Calculated properties

compound  space group  case  functional  remark  result
B-Ta2O5  C2/c  Zn substituting for Ta, 1 in 12  r2SCAN  -  cell parameter a 12.86 angstrom; cell length b 4.887 angstrom; cell parameter along the c axis 5.544 angstrom; mean distance between the dopant and its 6 nearest neighbours 2.065 angstrom; atomic volume change ΔΩ/Ω_0 0.958 %
YGe  Pnma  (100) surface, 15.8 Å film  LDA  -  E_vac − E_F 2.75 eV
IS8Se18  P1  pair in the far arrangement  PBEsol+D3(BJ)  -  calculated widest band gap in the vicinity of the Fermi level 0.512 eV; calculated E_LUMO − E_HOMO 0.000 eV
H3NO6Sr2  P-62m  Si dopant on a N site, with 16.7% silicon  r2SCAN  -  total spin magnetic moment of the cell 1 μB; largest atomic spin magnetic moment 0.051 μB
C3MoTi2W  P1  Sc dopant on a Ti site (site 2 of 2), on 1 of 8 sublattice sites  BEEF-vdW  -  average DOS within approximately ±0.4 eV of the Fermi level 0.388 states/eV per atom
Se2Te5Zn7  Cm  Sb dopant on a Te site (site 1 of 5), on 1 of 15 sublattice sites  LDA  -  calculated widest band gap in the vicinity of the Fermi level 0.269 eV; calculated E_LUMO − E_HOMO 0.000 eV
(110)-oriented AuMn2Zr3 surface  P4/mmm  4.5-Å-thick slab  HSE06  doubtful  average DOS within approximately ±0.2 eV of the Fermi level 0.583 states/eV per atom
(0001)-oriented CrRh2 surface  P6_3/mmc  19.1-Å-thick slab  PET-OMat-S (machine-learned potential)  -  E_surf 1.53 J/m^2
(11-20)-oriented CoNi3Pt3 surface  R3m  5.3-Å-thick slab  EAM (force field)  -  E_surf 2.39 J/m^2
Mo4S5Se2Te  P3m1  -  vdW-DF-cx  -  calculated E_LUMO − E_HOMO 0.000 eV
Fe2CoPt  I-4m2  (100) surface, 7.2 Å film  BEEF-vdW  doubtful: it includes the strain energy of another functional's geometry  E_surf 2.16 J/m^2
(010)-oriented AuFeSb4 surface  P2_1/c  12.8-Å-thick slab  MACE-MPA-0 (machine-learned potential)  -  E_surf 0.52 J/m^2
Hf3RhCu2  -  (110) film, about 9 Å thick ({110} on the underlying cubic axes), with Au for the outermost Cu  vdW-DF3-opt1  -  E_vac − E_F 4.31 eV
CaNi8  I4/mmm  neutral O interstitial, supercell of 27 atoms, under calcium-rich conditions  r2SCAN  -  energy of formation -1.93 eV
Ti3TaAl4  C2/m  Ga substituting for Al (site 1 of 2), 1 in 16  r2SCAN  -  average DOS within approximately ±0.4 eV of the Fermi level 0.676 states/eV per atom
AgCo9Cu2  C2/m  Pt dopant on a Cu site, on 1 of 8 sublattice sites  PBEsol  -  substitution energy -0.72 eV
ZrSc3N4  Pm-3m  P substituting for N (next to 6 Sc), 1 in 16  r2SCAN  -  substitution energy 3.29 eV
SrTeO4  P2/c  (010) surface, 12.1 Å film  BEEF-vdW  -  electron affinity (EA) 4.21 eV
Ba2CaSrTe4  P2/m  As dopant on a Te site (next to 3 Ba, 2 Ca and 1 Sr), with 12.5% arsenic  r2SCAN  -  total spin magnetic moment of the cell 1 μB; largest atomic spin magnetic moment 0.607 μB
Cu2H3KO10Se2  C2/m  neutral Cu-site vacancy, 36-atom supercell  r2SCAN  -  mean outward NN displacement Δr around the defect 0.106 angstrom; max. displacement of host atoms 0.407 angstrom
BCaRu  P4/nmm  -  HSE06  -  calculated band-gap energy 0.00 eV
(101)-oriented ordered Ta2Ge0.5Si0.5 surface  P4/mcc  7.9-Å-thick slab  rev-vdW-DF2  -  average DOS within approximately ±0.2 eV of the Fermi level 0.818 states/eV per atom
Bi4Sc5Te  I4/m  -  PBEsol  -  cell volume per atom 25.8 Å³/atom
O6Pb2TiZr  R3m  Au dopant on a Pb site (site 2 of 2), on 1 of 8 sublattice sites  optB86b-vdW  -  total spin magnetic moment of the cell 0.996 μB; largest atomic spin magnetic moment 0.402 μB
(11-20)-oriented BiMg2N surface  R-3m  8.2-Å-thick slab  PET-MAD-S 1.6 (machine-learned potential)  -  E_surf 1.09 J/m^2
(100)-oriented AsLaNiRhSn surface  P4/nmm  4.3-Å-thick slab  HSEsol  -  E_vac − E_F 4.04 eV
AlCu2Hf  P6_3/mmc  neutral interstitial Cu, 32-atom supercell  r2SCAN  -  max. displacement of host atoms 0.414 angstrom
Ca3In3Sn2  Cmcm  -  HISS  -  average DOS within approximately ±0.4 eV of the Fermi level 0.393 states/eV per atom
MgNiO3  R-3  neutral antisite Mg on the Ni sublattice, 40-atom supercell  HSE06  -  calculated widest band gap in the vicinity of the Fermi level 1.995 eV; calculated E_LUMO − E_HOMO 0.368 eV; total spin magnetic moment of the cell 2 μB; largest atomic spin magnetic moment 0.422 μB
KTe2Tl  I4/mcm  -  vdW-DF-cx  -  elastic constant C44 13.57 GPa; polycrystalline Poisson's ratio ν (Hill average) 0.235; polycrystalline longitudinal elastic wave velocity v_l 2.563 km s⁻¹; polycrystalline transverse sound velocity 1.509 km s⁻¹; Debye temperature from elastic wave velocities 153.4 K
beta-MoB  Cmcm  -  HSE06  -  average DOS within approximately ±0.2 eV of the Fermi level 0.355 states/eV per atom; ⟨v_F⟩ 7.053 10⁵ m/s
NiB4O7  Cmcm  Si substituting for B (site 2 of 2), 1 in 16  r2SCAN  -  calculated E_LUMO − E_HOMO 0.000 eV